Calculated properties

At the r²SCAN level, molybdenum sulfide selenide (MoSeS) (space group P$\bar{6}$m2, #187) (temperature: 300, doping: 20) shows a complexity factor N$_v$*K* at an electron doping level of 10²⁰ cm⁻³ and T = 300 K of 2.3, a thermoelectric power factor (PF) anisotropy ratio, best/worst axis, with electron doping optimized for the best axis (T = 300 K) of 1000, a Fermi surface complexity factor at 300 K for a hole concentration of 10²⁰ cm⁻³ of 1.5 and a p-type power factor anisotropy at 300 K (best-axis peak over worst-axis value at the same doping) of 3.2. According to r²SCAN, ThTe4 (space group P4/nbm) (temperature: 300, doping: 20) has a complexity factor N$_v$*K* at an electron doping level of 10²⁰ cm⁻³ and T = 300 K of 17.3, a thermoelectric power factor (PF) anisotropy ratio, best/worst axis, with electron doping optimized for the best axis (T = 300 K) of 23.5, a Fermi surface complexity factor at 300 K for a hole concentration of 10²⁰ cm⁻³ of 1.0 and a p-type power factor anisotropy at 300 K (best-axis peak over worst-axis value at the same doping) of 3.3. At the r²SCAN level, Na1 Nb1 Te2 (space group P$\bar{6}$m2, #187) (temperature: 300, doping: 20) shows a complexity factor N$_v$*K* at an electron doping level of 10²⁰ cm⁻³ and T = 300 K of 5.8, a thermoelectric power factor (PF) anisotropy ratio, best/worst axis, with electron doping optimized for the best axis (T = 300 K) of 1.8, a Fermi surface complexity factor at 300 K for a hole concentration of 10²⁰ cm⁻³ of 2.1 and a p-type power factor anisotropy at 300 K (best-axis peak over worst-axis value at the same doping) of 1.3.